The etch step (*Si)2(*SiH)SiH + HF(g) → (*Si)2(*SiH)SiF + H2(g) (HF replacing H) on Si(100)-(2×1) slab fully H-capped at the dimers, one H per dimer atom (1.18 nm² surface cell) was studied in HSE06-D3(BJ)//r2SCAN+rVV10 (remark: not checked against measurements), where its initial-state adsorption energy E_ads (negative values indicate binding) equals -0.18 eV, its E_rxn, isolated reactants to isolated products equals -0.85 eV, its ΔE from separated reactants to adsorbed products, prior to desorption equals -0.91 eV and its desorption energy of the product molecule equals 0.07 eV.